Calculated properties

| Compound | Case | Functional | Remark | Result |
|---|---|---|---|---|
| Si(110) with a monolayer of F (one on each outermost Si atom) | etch step (*Si)(*SiF)2SiF + MeOH(g) → (*Si)(*SiF)2Si(OCH3) + HF(g) (MeOH replacing F), in-plane cell area of 1.25 nm² | transition-state theory on HSE06-D3(BJ)//r²SCAN+rVV10 | r2SCAN+rVV10 missed its lab check on barriers | log10(r/s⁻¹) for barrier crossing per vacant site from the gas at 1 Torr and 25 °C -12.2; log10(r/s⁻¹) for barrier crossing per vacant site from the gas at 1 Torr and 250 °C -6.5; log10(r/s⁻¹) for barrier crossing per vacant site from the gas at 1 Torr and 600 °C -3.3; log10 k (k in s⁻¹, reaction from the adsorbed state, 25 °C) -7.5; log10 k (k in s⁻¹, reaction from the adsorbed state, 250 °C) 0.9; log10 k (k in s⁻¹, reaction from the adsorbed state, 600 °C) 5.4 |
| wurtzite InN | tin dopant on an indium site (Sn_In), 1×10²⁰ cm⁻³ of defects in the +1 charge state, neglecting phonon-carrier scattering | r²SCAN + T-matrix and Boltzmann transport | this method missed its lab check on dopants that give free carriers; the defect's scattering is probably a little low | average defect scattering rate of 0.5 THz phonons from the force-constant difference alone 0.0033 ns⁻¹; average defect scattering rate of 1 THz phonons from the force-constant difference alone 0.052 ns⁻¹; average defect scattering rate of 1.5 THz phonons from the force-constant difference alone 0.25 ns⁻¹; average defect scattering rate of 2 THz phonons from the force-constant difference alone 0.86 ns⁻¹; average defect scattering rate of 3 THz phonons from the force-constant difference alone 7.6 ns⁻¹; average defect scattering rate of 4 THz phonons from the force-constant difference alone 10 ns⁻¹ |